Simulation summary

ScGeF7 (P21/m) | HSE06 | theoretical Eg 7.90 eV
C24H28N4O14 (P1, No. 1) | r2SCAN+rVV10 | a-axis electron effective mass 2.3 m_0
Sc2RhPt (P4/mmm, No. 123) | r2SCAN | unscreened plasma frequency 5.97 eV | root-mean-square Fermi velocity 6.91 ×10⁵ m/s | bulk resistivity × electron mean free path 10.3 ×10⁻¹⁶ Ω m² | lowest Drude plasma frequency 5.44 eV | ωp,max 6.91 eV | electrical resistivity times electron mean free path (ρ·λ) for transport along the best axis 8.11 ×10⁻¹⁶ Ω m²
AlP3N3HBr4Cl6 (P-1, No. 2) | r2SCAN+SOC | spin-orbit-induced spin splitting in the valence band 0.00 meV | spin-splitting parameter α of the valence band 0.00 eV Å | conduction-electron spin splitting 0.00 meV | linear spin-splitting coefficient of the conduction band 0.00 eV Å
La4AgIn (P4/mmm, No. 123) | r2SCAN | resistivity–mean free path product along the worst axis 107 ×10⁻¹⁶ Ω m²
C12H12Cl4CuN2 (P-1, No. 2) | HSE06 | theoretical Eg^dir 2.41 eV
V2Mn3Si (Cmmm, No. 65) | r2SCAN | wavelength of the dip in reflectivity 550 nm | reflectivity at the bottom of the spectral dip 49 %
HgMn4Cl8 (C2/m, No. 12) | HSE06 | theoretical Eg^dir 3.06 eV | theoretical band-gap energy (incl. SOC) 2.84 eV
Ra2HfSe2S2 (I4/mmm, No. 139) | r2SCAN+rVV10 | zz component of the Se electric-field-gradient tensor in its principal axis system 2.59 ×10²¹ V/m² | Se-site field-gradient asymmetry parameter 0.00 | zz component of the S electric-field-gradient tensor in its principal axis system 1.67 ×10²¹ V/m² | S-site field-gradient asymmetry parameter 0.43 | magnitude of the S quadrupole coupling constant 2.81 MHz | maximum sulfur nuclear quadrupole resonance (NQR) frequency 1.44 MHz
FePSe (Pmn2_1, No. 31) | r2SCAN | Fe–P nearest-neighbor distance 2.23 Å | P–Se nearest-neighbor distance 2.36 Å
TlPdNpTe3 (P2_1/m, No. 11) | HSE06 | theoretical Eg 0.00 eV
BaSi(PO4)2 (R-3m, No. 166) | r2SCAN+SOC | r2SCAN gap with SOC 5.33 eV
ScZr5Ga3 (P6_3/mcm, No. 193) | r2SCAN | zz component of the Sc electric-field-gradient tensor in its principal axis system 1.04 ×10²¹ V/m² | Sc-site field-gradient asymmetry parameter 0.00 | magnitude of the Sc quadrupole coupling constant 5.53 MHz | maximum scandium nuclear quadrupole resonance (NQR) frequency 1.18 MHz | zz component of the Ga electric-field-gradient tensor in its principal axis system 1.52 ×10²¹ V/m² | Ga-site field-gradient asymmetry parameter 0.62
WFeAl (I4mm, No. 107) | r2SCAN | zz component of the W electric-field-gradient tensor in its principal axis system 11.5 ×10²¹ V/m² | W-site field-gradient asymmetry parameter 0.07 | zz component of the Fe electric-field-gradient tensor in its principal axis system -0.35 ×10²¹ V/m² | Fe-site field-gradient asymmetry parameter 0.31 | zz component of the Al electric-field-gradient tensor in its principal axis system -0.74 ×10²¹ V/m² | Al-site field-gradient asymmetry parameter 0.01
Sr3Cu3Zn2 (Cmcm, No. 63) | r2SCAN | formation energy from the elements -0.10 eV atom⁻¹
Cr2O2ClF (Pmm2, No. 25) | HSE06 | theoretical Eg^dir 3.72 eV